Simulation summary

At the r2SCAN molecular dynamics level, one impact of a neutral 8 eV He atom on bare W(100) (incident along the normal, on a line that passes 1.86 Å from W at the top and 1.99 Å from W at the top, slab at 0 K, depths below the host's highest atom, negative above it) (remark: one trajectory, not a mean) shows an instantaneous projectile kinetic energy (t = 22.8 fs) of 1.37 eV, an instantaneous projectile kinetic energy (t = 26.6 fs) of 1.93 eV, an instantaneous projectile kinetic energy (t = 40.8 fs) of 3.51 eV, an instantaneous projectile kinetic energy (t = 49.3 fs) of 6.19 eV, an instantaneous projectile kinetic energy (t = 53 fs) of 6.58 eV and an instantaneous projectile kinetic energy (t = 60.2 fs) of 6.80 eV.